compound & space group & system & functional & remark & result \\
\hline
Ca$_{3}$BaS$_{4}$ & Cmmm, no. 65 & - & LDA & - & calculated band-gap energy 1.98 eV \\
CaO3 & Aea2 & - & r²SCAN+D3(BJ)-ATM & - & average ε$_{∞}$ 3.021; zero-frequency electronic refractive index (directional average) 1.738 \\
MgH$_{2}$CdO$_{2}$Cl$_{2}$ & P3m1, no. 156 & - & r²SCAN+D4 & - & calculated band-gap energy 3.77 eV \\
Sc2HfN & Immm & - & HSE06 & - & wavenumber of the lowest-lying optical phonon at the Brillouin zone centre (negative if imaginary) 154.8 cm-1 \\
HgCd$_{3}$S$_{4}$ & R3m, no. 160 & - & r²SCAN0 & - & calculated minimum vertical band gap 2.340 eV \\
Ga$_{5}$P$_{2}$AsBi$_{2}$ & C2, no. 5 & - & HSE06 & - & conduction-band effective mass 0.03 m₀ \\
AuV & P2$_{1}$/m, no. 11 & - & BEEF-vdW & - & volume per atom 16.1 Å³/atom \\
Pt$_{3}$CaSi & I4mm, no. 107 & - & PET-OMat-S (machine-learned potential) & - & volume per atom 18.1 Å³/atom \\
Zn$_{2}$AgAu$_{2}$Sr & P$\bar{3}$m1, no. 164 & - & PBEsol & - & DOS within ~0.2 eV of E$_{F}$ 0.345 states/eV per atom; Hill-averaged shear modulus G$_{H}$ 27.95 GPa; Young's modulus (Voigt–Reuss–Hill average) 74.25 GPa; elastic stiffness constant C$_{11}$ 138.1 GPa; elastic stiffness constant C$_{12}$ 79.13 GPa; elastic stiffness constant C$_{13}$ 47.24 GPa \\
Ge2As2S5 & P-3m1 & - & HSE06 & - & calculated band-gap energy 0.86 eV \\
NaRhSe2 & R-3m & - & TM & - & orientationally averaged effective hole mass (harmonic average) 1.654 m₀ \\
MnSn4 & Fmmm & - & r²SCAN & - & DOS within ~0.4 eV of E$_{F}$ 0.477 states/eV per atom; Hill-averaged shear modulus G$_{H}$ 25.93 GPa; Young's modulus (Voigt–Reuss–Hill average) 66.91 GPa; largest on-site spin moment 3.567 μ_B; Voigt-Reuss-Hill Poisson ratio ν$_{VRH}$ 0.290; longitudinal wave velocity of the polycrystalline aggregate 3.555 km s⁻¹ \\
nickel germanide & P4/nmm, no. 129 & biaxially strained by -3% in the (110) plane & LDA & - & DOS within ~0.2 eV of E$_{F}$ 0.339 states/eV per atom; average electron speed at the Fermi level 5.470 10⁵ m/s \\
LaRbKAsSe$_{4}$ & P2/m, no. 10 & - & WC & - & calculated minimum vertical band gap 1.363 eV \\
AsVO$_{4}$ & I4$_{1}$/amd, no. 141 & - & PBEsol & without LO-TO splitting & top zone-centre optical mode 863 cm-1 \\
Cs2AsF5 & I4mm & - & r²SCAN & without LO-TO splitting & top zone-centre optical mode 602 cm-1 \\